First-principles data

Formula, Case, Theory, Remark, Total kinetic energy of the atoms remaining at the end of the 609 fs trajectory [eV], Increase in potential energy at the end of the 609 fs run [eV], Accumulated damping loss E_damp to the surrounding solid at the last time step (t = 609 fs) [eV]
"β-Si3N4(0001), bare and reconstructed", "one impact of a neutral 25 eV Br atom, incidence along the surface normal, lateral distance 1.78 Å to the N atom 0.8 Å below the top and 0.46 Å to the Si atom 1.9 Å below the top, slab temperature 0 K", r2SCAN molecular dynamics, "one trajectory, not a mean", 1.33, 2.18, 21.73